Within r2SCAN with HSE06 band edges, interstitial H in zinc-blende GaP [F-43m] (with the pure elements as reservoirs) (remark: not checked against measurements) is found to have an E_form (EF at midgap) of 1.61 eV and a defect charge state q (EF at midgap) of 1 e.

a free-standing HfO2 slab (parent phase: polar orthorhombic Pca21, orientation: (111), cation layers: 5) (polar axis: c, cell area: 45 Å², adsorbed H2O: 2 per face, H⁺ moved from positive to negative face: 1) was studied in r2SCAN+rVV10 (remark: not checked against measurements), where its average bond length of 3-fold coordinated O at the positive polar surface equals 2.15 angstrom, its mean QTAIM charge of O with 3 nearest-neighbour cations at the polarisation's positive face equals -1.32 e, its average bond length of 4-fold coordinated O at the positive polar surface equals 2.17 angstrom, its mean QTAIM charge of O with 4 nearest-neighbour cations at the polarisation's positive face equals -1.33 e, its average M–OH distance for OH bridging 2 metal centers on the P+ side equals 2.24 angstrom and its average QTAIM charge of OH with 2 cation neighbors at the surface with positive polarization charge equals -0.70 e.

Within RPBE-D3//r2SCAN+rVV10, AlMe3 adsorbed on Si(111), with one OH on each top Si atom (0.87 intact molecules per nm²) (remark: not checked against measurements; an idealized termination; counts from the monomer, though the vapour can be largely dimers) is found to have an adsorption energy (negative if bound) of -0.89 eV.

Within r2SCAN ΔSCF on r2SCAN+rVV10 geometries, a Hf atom (in ClH4HfN2; bonded to 2 N and Cl, and to 4 N of the surface) of the adsorbed product of the step N-HfCl2(NH2)* + NH3 → N-HfCl(NH2)2* + HCl (earlier: HfCl4 binds at N-H and loses Cl as HCl, then NH3 replaces the grafted group's Cl with NH2, releasing HCl) on β-Si3N4 (0001) facet functionalized with NH2 at 6.0/nm² and NH at 6.0/nm² (θ = 0.67 nm⁻²) (remark: not checked against measurements; the product may have lower forms; less sure for a transition metal in a compound) is found to have a ΔEB(Hf 4f7/2) relative to Hf bound to 4 Cl in HfCl4(g) of -4.78 eV, an initial-state term of ΔEB(Hf 4f7/2) relative to Hf attached to 4 Cl in HfCl4 gas of -3.55 eV and a final-state contribution to the Hf 4f7/2 core-level shift relative to Hf bonded to 4 Cl in gas-phase HfCl4 of -1.23 eV.

gaseous AlFI (name: fluoroiodoaluminium) was studied in r2SCAN-D4//ωB97X-D3(BJ) (remark: not checked against measurements), where its VIE equals 8.67 eV, its EA_v equals 1.65 eV, its EA_ad equals 2.19 eV and its vertical detachment energy of the anion equals 2.59 eV.

Within r2SCAN+rVV10, Dy-substituted m-phase ZrO2 (P21/c) with a Dy cation fraction of 12.5% and a compensating O-vacancy fraction of 3.12% (fully relaxed Zr28Dy4O62 supercell, one special quasi-random structure) (remark: not checked against measurements) is found to have a shortest axis of the pseudocubic unit cell of 5.179 angstrom, a middle pseudocubic lattice parameter of 5.242 angstrom and a longest pseudocubic lattice constant of 5.330 angstrom.

A vacancy on the boron sublattice in hexagonal boron nitride (at the measured lattice, charge -1, spin 1, about D3h symmetry, nucleus: N with 2 B at 1.40 Å, with the most spin, mean of 3 alike) was studied in HSE06 hybrid DFT, where its ¹⁴N Fermi contact hyperfine constant equals 55.6 MHz, its axial part b of the ¹⁴N hyperfine interaction (A∥ = a_iso + 2b) equals 14.7 MHz, its ¹⁴N quadrupole coupling constant e²qQ/h equals 2.10 MHz, its EFG asymmetry parameter η equals 0.01, its spin-up minus spin-down electron count in the atom's Voronoi cell equals 0.592 electrons and its integrated s spin density inside the atomic PAW sphere equals 0.045 electrons.

WSi2 [I4/mmm] (C11b structure, in tension along [110], other stresses relaxed) was studied in r2SCAN meta-GGA, where its length of the most stretched W–Si bond at 0% tensile strain equals 2.610 angstrom, its length of the most stretched W–Si bond at 1% tensile strain equals 2.629 angstrom, its length of the most stretched W–Si bond at 2.5% tensile strain equals 2.657 angstrom, its length of the most stretched W–Si bond at 5% tensile strain equals 2.705 angstrom, its length of the most stretched W–Si bond at 7.5% tensile strain equals 2.754 angstrom and its length of the most stretched W–Si bond at 10% tensile strain equals 2.803 angstrom.

An In atom (bonded to 5 O; 3.18 Å from the defect) at an O vacancy holding one H (charge +1; as H on metal; the missing O was bonded to 2 In, 1 Ga and 1 Zn; nearest metals Zn at 2.1 Å, Ga at 2.2 Å, In at 2.6 Å, In at 2.7 Å and Ga at 3.3 Å) in InGaZnO4 in a low-density amorphous state at 4.75 g/cm³ was studied in r2SCAN meta-GGA (remark: such values missed their lab check, which had only other elements; a learned potential made the glass; the sign means little, as η is near 1), where its quadrupole coupling constant C_Q of ¹¹⁵In equals -103 MHz and its EFG asymmetry parameter η equals 0.99.

ruthenium aluminide [Pm-3m, cubic] ((110)[1-11] shear loading, all other σij = 0) was studied in r2SCAN meta-GGA (remark: past the first instability in r2SCAN), where its minimum phonon frequency over q-points commensurate with a small supercell at a shear strain of 21% (excluding acoustic modes at Γ, imaginary given as negative) equals -2.17 THz and its minimum phonon frequency over q-points commensurate with a small supercell at a shear strain of 24.5% (excluding acoustic modes at Γ, imaginary given as negative) equals -3.61 THz.

Ti in place of one Ni atom 0.7 Å below the Ni-terminated δ-Ni2Si(100) surface (axes b < a < c) was studied in RPBE on rescaled rev-vdW-DF2 geometries (remark: the same calculation in rev-vdW-DF2 missed its lab check on pure metals; the clean slab may be magnetic; a host atom moved far off its site), where its substitution energy of Ti for Ni relative to solid Ti and ferromagnetic bulk Ni equals 0.57 eV.

Within LAK on r2SCAN geometries, an In atom (with a share of the trapped electrons; neighbours O at 2.17, 2.22, 2.35 and 2.37 Å; nearest metal Ga at 2.65 Å; 4.55 Å from the defect) at interstitial H (charge -1; as a hydroxyl; nearest metals Ga at 2.3 Å, Zn at 2.3 Å, In at 2.6 Å, Ga at 2.8 Å and Ga at 3.0 Å) in a-InGaZnO (In:Ga:Zn = 1:2:1) (remark: such values missed their lab check, which had only other elements; a learned potential made the glass; it may ionize in a larger cell; metals trap two of the electrons, and in HSE06 such forms are almost never as stable as charge +1) is found to have a quadrupole coupling constant C_Q of ¹¹⁵In of -391 MHz and an EFG asymmetry parameter η of 0.24.

polar orthorhombic (Pca21) ZrO2 with Zn on 3.12% of the cation sites and compensating vacancies on 1.56% of the O sites ((001) film at -2% biaxial strain, one quasi-random Zr31ZnO63 cell) was studied in HSE06 on r2SCAN+rVV10 geometries (remark: not checked against measurements), where its computed energy gap (counting any defect levels) equals 5.09 eV.

the aqueous conversion of [Ru(C2HO4)(H2O)5]²⁺ (octahedral, doublet, ligand bound by 1 carboxyl O, protonated at carboxyl O) to [Ru(C2HO4)(H2O)4]²⁺ (octahedral, doublet, ligand bound by 2 carboxyl O, protonated at carboxyl O) (balanced by liquid water; ligand, in any protonation state: oxalate) was studied in LC-ωPBE-D3(BJ)/SMD//B3LYP-D4 with no outer waters (remark: not checked against measurements), where its standard-state Gibbs free energy change (25 °C) equals -2.7 kJ/mol.

an isolated slab with 6 metal-atom layers built from bulk P21/c Hf0.5Zr0.5O2 in the (100) orientation (hafnium and zirconium occupying alternate planes, 3 H2O added to each face of the 27 Å² cell) was studied in PBEsol on r2SCAN+rVV10 geometries (remark: not checked against measurements; some molecules are loosely bound and turn easily; sensitive to the arrangement of H), where its absolute difference in E_vac between the top and bottom surfaces equals 0.02 eV.

Within PBEsol on HSE06 geometries, B on C's site next to interstitial C in 4H-SiC [P63mc] (4H polytype, charge 0, spin 1/2, on the quasi-cubic site of C, about Cs symmetry, nucleus: Si with 3 C at 1.86 to 1.87 Å and 1 B at 1.87 Å, 2.88 Å from the atom with the most spin) (remark: this charge is never the stable one) is found to have a spin-up minus spin-down electron count in the atom's Voronoi cell of 0.060 electrons.

Within transition-state theory on rev-vdW-DF2//r2SCAN+rVV10, (cyclopentadienyl)tris(dimethylamido)hafnium adsorbed on a full inhibitor layer of 3-hexyne (bound by hexyne → C6H9* + ½ H2; 2.7 per nm²), less one molecule per cell, on bare Cu(111) slab (1.48 nm² supercell, gas pressure 10 Pa) (remark: not checked against measurements; with estimated vibrations) is found to have a common logarithm of the fraction of sites occupied by the intact molecule at equilibrium at 250 °C, disregarding reactions of -8.0.

Within transition-state theory on r2SCAN+rVV10, the reaction O-H* + Ru(dmbd)(CO)3 → O-Ru(CO)3(dmbd·H)* (Ru(dmbd)(CO)3 = tricarbonyl(2,3-dimethylbutadiene)ruthenium) on hydroxylated ZrO2(-111) in the monoclinic phase, with 4.5 bridging OH/nm² (1.33 nm² supercell, gas pressure 10 Pa) (remark: this method missed its lab check on sticking probabilities; a higher saddle may lie on the way; a lower path may exist; with estimated vibrations) is found to have a lg(A/s⁻¹) for the forward reaction of the adsorbed reactant, T = 250 °C of 10.7 and a log10 of the forward rate constant from the adsorbed state (s⁻¹) at 250 °C of -3.5.

Within r2SCAN+rVV10//rev-vdW-DF2, the elementary step CH3C(CH)OH* + * → CH2C(CH)OH* + H* on Ni(111) (remark: not checked against measurements) is found to have a reaction energy at infinite separation of the adsorbed species of -0.21 eV.

Within r2SCAN+rVV10, the removal of one surface atom as MoO3(g) on O-substituted monolayer MoS2 with 11.5 S atoms per nm² replaced (A = 1.40 nm² per surface cell) (remark: not checked against measurements; an upper bound) is found to have an energy required for removal at the least strongly held site found, any ligands being taken from the surface of 10.60 eV.

Hf0.5Zr0.5O2 (polar orthorhombic Pca2₁) doped with Sc on 6.25% of the cation sublattice and charge-balanced by vacancies on 1.56% of O sites ((111)-oriented film, ε = 0% (biaxial), one Hf15Zr15Sc2O63 special quasirandom structure, monodomain, x1 along the long cell axis, x3 along P referenced to fluorite) was studied in r2SCAN meta-GGA (remark: not checked against measurements), where its out-of-plane d33,f of a substrate-clamped film equals -1.64 pm/V.

Within PBE0-D3(BJ)/SMD//B3LYP-D4 with no outer waters, the complexation of aqueous [SnF3(OH)(H2O)2] by HF to form [SnF4(H2O)2] with loss of H2O (remark: not checked against measurements, and ωB97M-V/SMD's mean absolute error on binding constants is 8.1 log units) is found to have a base-10 logarithm of the equilibrium constant at 25 °C of 5.7.

Within r2SCAN+rVV10//rev-vdW-DF2, CN adsorbed on Al/Ni-terminated NiAl(110) (lateral cell area: 0.94 nm²) (remark: not checked against measurements; at best metastable in rev-vdW-DF2; lies above a mixture of thinner and denser layers in rev-vdW-DF2; may be far too high, as forms that rebuild the surface were set aside) is found to have a coverage-dependent average formation energy per adsorbate, θ = 11.7 nm⁻², relative to CH4, NH3 and H2 in the gas phase of 3.39 eV.

Within HSE06 ΔSCF on r2SCAN geometries, an O atom (of a hydroxyl; neighbours Ga at 2.06 Å (which has 5 O), Zn at 2.09 Å (5 O), Zn at 2.10 Å (4 O); H at 0.992 Å; 0.99 Å from the defect) at interstitial H (charge -1; as a hydroxyl; nearest metals Zn at 2.5 Å, Ga at 2.5 Å, In at 2.8 Å, Zn at 2.8 Å and In at 3.0 Å) in amorphous In-Ga-Zn oxide (In:Ga:Zn = 2:2:1) (remark: a learned potential made the glass; metals trap two of the electrons, and in HSE06 such forms are almost never as stable as charge +1; without the cell's charged background, about 0.2 eV higher per unit of positive charge) is found to have an O 1s XPS binding energy shift vs. the mean over O atoms in the defect-free film of 0.93 eV.